According to DFT (r2SCAN), NiGaS2 in R3m has a colour CIELAB (L*) of 57, a colour CIELAB (a*) of 1, a colour CIELAB (b*) of 0.00 and a colour CIELAB (C*) of 1. According to DFT (r2SCAN), Co6AlSi in P4/mmm has a colour CIELAB (L*) of 84, a colour CIELAB (a*) of -3, a colour CIELAB (b*) of 14 and a colour CIELAB (C*) of 15. According to DFT (r2SCAN), SrAgGe2 in P21/m has a colour CIELAB (L*) of 72, a colour CIELAB (a*) of -2, a colour CIELAB (b*) of -5 and a colour CIELAB (C*) of 5. According to DFT (r2SCAN), Sr2Pt2Ge in C2/c has a colour CIELAB (L*) of 77, a colour CIELAB (a*) of 1, a colour CIELAB (b*) of 5 and a colour CIELAB (C*) of 6. At the DFT (r2SCAN) level, CaSc2Cu4Si4 in Immm shows a colour CIELAB (L*) of 76, a colour CIELAB (a*) of -1, a colour CIELAB (b*) of 0.00 and a colour CIELAB (C*) of 1. According to DFT (r2SCAN), Ni3Ir in Cmmm has a colour CIELAB (L*) of 86, a colour CIELAB (a*) of 0.00, a colour CIELAB (b*) of -1 and a colour CIELAB (C*) of 1. According to DFT (r2SCAN), RuIrZn6 in Pmm2 has a colour CIELAB (L*) of 80, a colour CIELAB (a*) of -1, a colour CIELAB (b*) of 5 and a colour CIELAB (C*) of 5. At the DFT (r2SCAN) level, ScZrIr in Pnma shows a colour CIELAB (L*) of 73, a colour CIELAB (a*) of 4, a colour CIELAB (b*) of 1 and a colour CIELAB (C*) of 4. According to DFT (r2SCAN), Pd9Al2Bi in P4/mmm has a colour CIELAB (L*) of 84, a colour CIELAB (a*) of 0.00, a colour CIELAB (b*) of 0.00 and a colour CIELAB (C*) of 0.00. According to r2SCAN+U, Sr2FeHfO6 in Fm-3m has a colour CIELAB (L*) of 29, a colour CIELAB (a*) of 4, a colour CIELAB (b*) of -18 and a colour CIELAB (C*) of 18. According to DFT (r2SCAN), BaRh2GaSn in I4mm has a colour CIELAB (L*) of 76, a colour CIELAB (a*) of -1, a colour CIELAB (b*) of 2 and a colour CIELAB (C*) of 2. At the r2SCAN+rVV10 level, TiIrSe4 in C2/m shows a colour CIELAB (L*) of 68, a colour CIELAB (a*) of 5, a colour CIELAB (b*) of 0.00 and a colour CIELAB (C*) of 5. At the r2SCAN+rVV10 level, CoPtTe4 in P2/m shows a colour CIELAB (L*) of 80, a colour CIELAB (a*) of -2, a colour CIELAB (b*) of 2 and a colour CIELAB (C*) of 3. According to DFT (r2SCAN), LiMo6S8 in R-3 has a colour CIELAB (L*) of 69, a colour CIELAB (a*) of 2, a colour CIELAB (b*) of -3 and a colour CIELAB (C*) of 4. At the DFT (r2SCAN) level, WIr2Zn2 in Cmmm shows a colour CIELAB (L*) of 80, a colour CIELAB (a*) of 1, a colour CIELAB (b*) of -2 and a colour CIELAB (C*) of 2. According to DFT (r2SCAN), HfTaNiSi2 in C2/m has a colour CIELAB (L*) of 75, a colour CIELAB (a*) of 1, a colour CIELAB (b*) of 2 and a colour CIELAB (C*) of 2.